Computed values

Within TPSSh, TiAg₂MgSe₄ (I-4, No. 82) is found to have a calculated minimum direct band gap of 2.149 eV.